First-principles data

LAK with a full core hole on r2SCAN geometries predicts that an O atom (neighbours Zn at 1.89 Å (which has 4 O), Ga at 1.97 Å (4 O), In at 2.37 Å (6 O), In at 2.37 Å (6 O); 1.89 Å from the defect) at an O vacancy (charge 0; the missing O was bonded to 1 In and 2 Ga; nearest metals Ga at 1.6 Å, Ga at 1.8 Å, In at 2.3 Å, Zn at 2.9 Å and Zn at 3.0 Å) in amorphous InGaZnO4 (a-InGaZnO4) (1 eV broadening, energies calibrated against the measured ZnO peak) (remark: such values missed their lab check; a learned potential made the glass) has a X-ray absorption onset E_onset at the O K edge (0.25 Mb criterion) of 531.19 eV, an O K-edge XAS centroid (528–548 eV) of 538.38 eV, a location of the 1st of 3 maxima in the O K-edge absorption cross-section of 533.5 eV, a hν at the 2nd of 3 O K-edge absorption maxima of 536.9 eV and an O K-edge photoabsorption peak location (no. 3 of 3) of 540.1 eV.